Calculated properties

monoclinic HfO2 in P21/c, S on O's site next to S on O's site, in its lowest form at each charge / DD-r²SCAN (remark: the supercell may bias an open shell's anisotropy; not checked against measurements) / lowest principal elastic dipole moment at charge -1 and EF = Ev (positive sign: defect expands the lattice): 3.2 eV / elastic dipole tensor, middle principal component, q = -1, EF at VBM, positive if the defect expands the lattice: 26.1 eV / highest principal component of the elastic dipole tensor, P_max (charge state -1, Fermi level at the valence band maximum, positive for expansion of the host): 33.3 eV
uncoated beta-Ga₂O₃(010), ordered monolayer of the phosphonic acid C18H39O3P (R-PO(OH)2 → RPO3H* + H*, R = octadecyl, H* on a surface anion), molecules packed at 2.91 per nm², 2 to a cell / r²SCAN+rVV10 on rev-vdW-DF2 geometries (remark: not checked against measurements; the uncoated surface has a lower, rebuilt form; protons moved, so the layer isn't quite the equation's product; includes a rearrangement of the surface) / ΔE_rxn per molecule (vs uncoated surface + gas, negative if favourable): -5.61 eV
Zr(NEtMe)4 adsorbed on hydroxylated rutile SnO2(110), with 4.7 terminal OH and 4.7 bridging OH per nm², undissociated, 0.58 molecules/nm² / r²SCAN+rVV10 (remark: the gap nearly closes, so it's sensitive to the cell and method; at best metastable, as a reacted form is lower in r2SCAN+rVV10) / Bader net charge on the adsorbed molecule or its fragments: 0.63 e / adsorption-induced vacuum level shift: -1.40 eV / absolute net spin population of the adsorbate from Hirshfeld analysis: 0.62 μ_B
ruthenium monoaluminide in Pm3̄m, cubic, substitutional antimony on the ruthenium site (SbRu), rich limits from the elemental reference phases or the onset of spontaneous vacancy formation, neglecting secondary compound phases / optB86b-vdW on r²SCAN geometries (remark: not checked against measurements; may not be converged with the cell's size) / solution energy of Sb under Ru-rich conditions, relative to bulk Sb: 1.60 eV / solution energy of Sb under Al-rich conditions, relative to bulk Sb: 0.34 eV
elementary step SiH₃N(CH₃)₂* → SiH₂N(CH₃)₂* + H* on the Si termination of C54-TiSi₂(111) at 8.8 nm⁻² Si precoverage, slab area 1.36 × 10⁻¹⁴ cm² per cell / rev-vdW-DF2 (remark: this method missed its lab check on clean surfaces' barriers; it binds differently on the clean surface) / change in apparent activation energy relative to the clean surface, both measured from the gas phase: 0.80 eV
ZnS in the cubic F-43m structure with 3.12% of the S atoms replaced by I (8.0×10²⁰ cm⁻³), neutral dopants in a periodic supercell, undoped r2SCAN lattice parameters, without SOC / LAK on r²SCAN geometries (remark: the same calculation in HSE06 missed its lab check) / ΔEBM (pristine host, rigid-band model, equal electron density): 1.041 eV / m*e,opt of the undoped host in the RBA at matched carrier density: 0.462 m0 / unscreened plasma energy Ep for an equal density of conduction electrons in the frozen band structure of the undoped crystal: 1.54 eV
clean Mo(110), band of the in-plane vibration of H bonded to three Mo (the highest in wavenumber of 3 such; one mode per cell) at the reacting site after the step SiH3* → SiH2* + H* (earlier: SiH4 dissociates at its bond to H), computational cell 1.1 nm² in area / r²SCAN+rVV10 (remark: not checked against measurements; the product may have lower forms) / per-cell infrared absorption intensity for light polarized normal to the surface: 0.1 km/mol
amorphous indium gallium zinc oxide with an atomic ratio of In:Ga:Zn = 1:2:1, Ga atom (with a share of the trapped electrons; neighbours O at 1.83, 1.83 and 1.96 Å; nearest metal In at 2.63 Å; 1.67 Å from the defect) at an O vacancy with one H 3.9 Å away (charge -1; as H on metal; the missing O was bonded to 1 In and 2 Ga; the metals nearest to the vacant site are In at 1.4 Å, Ga at 1.7 Å, Zn at 2.2 Å, Ga at 2.8 Å and Zn at 3.6 Å) / LAK ΔSCF on r²SCAN geometries (remark: not checked against measurements; a learned potential made the glass; metals trap two of the electrons, and in HSE06 such forms are almost never as stable as charge +1; without the cell's charged background, about 0.2 eV higher per unit of positive charge) / EB(Ga 2p) − ⟨EB(Ga 2p, defect-free film)⟩: -0.59 eV
gaseous B(CF3), name: (trifluoromethyl)boron / binary-encounter-Bethe (BEB) theory on G0W0 levels//ωB97X-D3(BJ) (remark: not checked against measurements) / total ionization cross section at an incident electron energy of 100 eV: 6.78 Å² / total ionization cross section at an incident electron energy of 200 eV: 6.06 Å² / total ionization cross section at an incident electron energy of 500 eV: 3.94 Å² / total ionization cross section at an incident electron energy of 1000 eV: 2.50 Å²
quartz (silicon(IV) oxide) in P3₂21, trigonal, germanium-hafnium pair (GeSi–HfSi), charge -1, spin 1/2, about C1 symmetry, nucleus: Si with 4 O at 1.59 to 1.64 Å, 3.08 Å from the atom with the most spin / PBEsol on HSE06 geometries (remark: a lower, rearranged state exists; the isotropic part lacks core polarization) / Fermi-contact hyperfine coupling a for silicon-29: -22.5 MHz / ²⁹Si dipolar hyperfine coupling T (A∥ = a_iso + 2T): -2.27 MHz
surface reaction C₆H₆(ads) + O(ads) → cyclo[CCHCHCHCHCH](ads) + OH(ads) on Rh(100) / optB88-vdW//rev-vdW-DF2 (remark: not checked against measurements) / reaction energy at infinite separation of the adsorbed species: 0.90 eV
hafnium(IV) silicate in I4₁/amd, tetragonal, substitutional vanadium on the hafnium site, charge -2, spin 3/2, about C2v symmetry, nucleus: Si with 4 O at 1.60 to 1.64 Å, 3.49 Å from the atom with the most spin, mean of 2 alike / DD-PBE0 on HSE06 geometries (remark: the isotropic part lacks core polarization) / Fermi-contact hyperfine coupling a for silicon-29: -1.50 MHz / ²⁹Si dipolar hyperfine coupling T (A∥ = a_iso + 2T): -0.37 MHz
Ga+Gd co-substituted AlN in the zinc blende structure (cation site fractions: Ga 16.7%, Gd 16.7%), cell and ions relaxed to zero stress, single Al₃₂Ga₈Gd₈N₄₈ SQS cell / r²SCAN+rVV10 (remark: the same calculation in HSE06 missed its lab check; 4f levels left out) / theoretical energy gap (counting any defect levels): 3.23 eV
monoclinic (P21/c) HfO2 with Gd on 6.25% of the cation sites and compensating vacancies on 1.56% of the O sites, clamped to the polar phase's (111) plane at 0% biaxial strain, in its own lowest orientation, one quasi-random Hf30Gd2O63 cell / HSE06 on r²SCAN+rVV10 geometries (remark: not checked against measurements; the monoclinic phase is strongly distorted) / energy referenced to the polar Pca21 film: 7.5 meV per formula unit
the aqueous oxidation of the Si-Si bond of SiH-Si at a corner of a ten-atom cage cut from silicon and capped with H, as on a (111) face (a cluster model of silicon) by H2O2 with F⁻, 3 further explicit waters, etchant at 1 mol/L, its parts already together, multistep oxidation / LC-ωPBE-D3(BJ)/SMD//B3LYP-D4 (remark: this method missed its lab check) / relative Gibbs energy of the pre-reactive complex (25 °C, separated reactants as zero): 27.3 kJ/mol / free energy of TS1 with respect to the isolated reactants at 25 °C (Si–O formation with 2 H transfers): 84.6 kJ/mol / G_rel (intermediate, scissile bond intact, 25 °C, zero at separated reactants): 84.9 kJ/mol / Gibbs free energy change from the free reactants to the second transition state (Si–O bond forms as the Si–Si and O–O bonds break, with 4 hydrogen transfers) at 25 °C: 130.9 kJ/mol / Gibbs energy ΔG of the post-reactive complex relative to the reactants at infinite separation (25 °C): -423.3 kJ/mol
orthorhombic (Pca2_1) Hf₀.₅Zr₀.₅O₂(001) ferroelectric capacitor with N-terminated TiN(111) electrodes at zero bias, 8 cation planes thick, ordered alloy, rock-salt TiN strained to fit the film, abrupt single-domain model, polarization counted from cubic fluorite, with 1 O added for each outermost cation at its top interface, polarized away from the top interface, at the interface that the polarization points toward / r²SCAN+rVV10 (remark: not checked against measurements; an electrode reconstructed; the film reconstructed here) / number of contacts per unit area between film O and electrode Ti atoms: 1.3 per nm² / smallest interatomic separation between film-side O and electrode-side Ti: 1.95 angstrom / average O(film)–Ti(electrode) bond length: 1.95 angstrom / number of contacts per unit area between film Hf and electrode N atoms: 3.8 per nm² / smallest interatomic separation between film-side Hf and electrode-side N: 2.31 angstrom / average Hf(film)–N(electrode) bond length: 2.39 angstrom